DFT results

r²SCAN+rVV10 gives a t-HfO₂ (101) slab in vacuum (P42/nmc, 5 cation layers) (hkl in the 3.6 × 3.6 × 5.2 Å cell setting, 1×2 surface supercell, pristine surfaces) (remark: not checked against measurements; it may have no barrier to the lower form; only metastable) a surface energy (mean of both faces) of 1.54 J/m², an energy relative to the bulk monoclinic (P21/c) phase of 558.5 meV per cation, an energy above the lowest structure found for this film of 17 meV per cation and a magnitude of the difference between its faces' vacuum levels of 0.01 eV.
RPBE//rev-vdW-DF2 predicts that TiSi(100) in Pnma (outer planes as cut: Ti/Si/Si/Ti at depths of 0.0/0.9/1.4/2.3 Å, axes: 6.5 × 3.6 × 5.0 Å) (remark: not checked against measurements) has a surface energy of 2.19 J/m².
r2SCAN predicts that Ge in Fd3̄m (under uniaxial compression along [110], all other stress components relaxed) (remark: on a coarse k-mesh that may miss the band edges) has a band gap (at r2SCAN's highest stress) of 0.00 eV.
HSE06 gives an interstitial W atom (Wᵢ) in 4H-SiC (M_tot = 1 μ_B at q = +3, M_tot = 0 μ_B at q = +2) a mass-weighted displacement ΔQ between the charge states (+3/+2) of 1.73 amu^½ Å and a largest displacement of an atom between the charge states (+3/+2) of 0.11 Å.
r²SCAN + Boltzmann transport gives randomly deposited and annealed carbon on BCC Mo(100) (surface density 8.2 atoms/nm²) (2 structures sampled and averaged, surface repeat unit of 159 Å²) (remark: this method missed its lab check; the bare face reconstructs in this cell) a diffuseness 1 - p of electron scattering (share of drift momentum lost, 0 if specular) of 0.758 and an added resistivity times thickness per surface of a thick film of 9.70 μΩ cm nm.
r²SCAN on r²SCAN+rVV10 geometries gives a C atom (in C9H24HfN3; bonded to 3 H and C; one of 3 alike) of the adsorbed product of the step Si-H* + Hf(NEtMe)4 → Si-Hf(NEtMe)3* + HNEtMe on Si(111) surface with each outermost Si atom capped by one H atom (coverage = 0.87/nm2) (remark: the product may have lower forms) a Bader charge of C (ground state) of 0.01 e, a Bader charge of C (with the core hole, counting its charge) of -1.08 e and an adsorbate's gain of Bader electrons with the core hole (which overstates the charge transfer) of 0.12.
LAK on r²SCAN geometries predicts that an O atom (bonded to 3 In and 1 Ga; 3.22 Å from the defect) at an O vacancy (charge +2; the missing O was bonded to 1 In and 2 Ga; nearest metals Ga at 2.1 Å, In at 2.4 Å, Ga at 2.6 Å, In at 3.3 Å and In at 3.3 Å) in non-crystalline In-Ga oxide of metal composition In:Ga = 2:1 (remark: such values missed their lab check; a learned potential made the glass) has a quadrupole coupling C_Q of ¹⁷O of -2.00 MHz.
r²SCAN ΔSCF on r²SCAN+rVV10 geometries predicts that a surface Al atom (bonded to 6 O; 1.0 Å below the surface's top heavy atom; one of 7 alike) of pristine α-Al₂O₃(0001) (remark: its calibration, in a metal, may not carry over) has a core-level Al 2p3/2 binding energy (from the vacuum level, calibrated to one measured line) of 78.19 eV.
r²SCAN + T-matrix and Boltzmann transport predicts that a Sb-on-As substitution (Sb_As) in cubic BAs (electrically neutral) (remark: this method missed its lab check) has a lattice thermal conductivity at 300 K (1e17 defects/cm³) of 1440 W/(m K), a lattice thermal conductivity at 300 K (1e18 defects/cm³) of 1300 W/(m K), a lattice thermal conductivity at 300 K (1e19 defects/cm³) of 737 W/(m K), a lattice thermal conductivity at 300 K (1e20 defects/cm³) of 224 W/(m K) and a lattice thermal conductivity at 300 K (1e21 defects/cm³) of 78.8 W/(m K).
rev-vdW-DF2//r²SCAN+rVV10 gives the reaction HF(g) → HF(surface, split or whole) on otherwise bare anatase TiO₂(101) slab carrying 5.2 adsorbed HF per nm² (simulation cell with a 1.16 nm² cross-section parallel to the surface) (remark: not checked against measurements) a mean reaction energy (from zero up to this coverage) of -1.18 eV and a mean reaction energy (from 3.4 per nm² up to this coverage) of -1.21 eV.
r2SCAN gives a free-standing 0.47 nm diameter [001] nanowire of RhSi in Pnma (8 atoms per repeat, as Rh4Si4) (remark: partly reconstructed from the ideal cut) a density of states at the Fermi level (broadened, with the Fermi level inside its gap) of 0.0124 states/(eV atom).
r²SCAN+rVV10//PBE0-D3(BJ) gives the gas-phase reaction CH3N(CH3)CHO → HN(CH3)2 + CO (remark: not checked against measurements) a reaction enthalpy at 298 K of 108.7 kJ/mol.